HISS predicts that near-interface V_Si in a SiO2/Si0.75Ge0.25(001) stack (Si0.75Ge0.25 strained to Si) (3.5 Å into Si0.75Ge0.25 from interface no. 1, site having 1 Ge and 3 Si atoms as bonding partners) (remark: one site in one model; a nearby site is lower; a lower state of another sort isn't counted; includes a wider rearrangement of the stack; not converged with the cell's size; the same calculation in HSE06 missed its lab check) has a (0/-1) charge transition level above the VBM of Si0.75Ge0.25 of 0.64 eV and a (-1/-2) charge transition level above the VBM of Si0.75Ge0.25 of 1.14 eV.